DFT results

gas-phase reaction CHF3 → CF2 + HF; r²SCAN+rVV10//PBE0-D3(BJ) (remark: not checked against measurements); enthalpy change for the reaction at 298 K 252.9 kJ/mol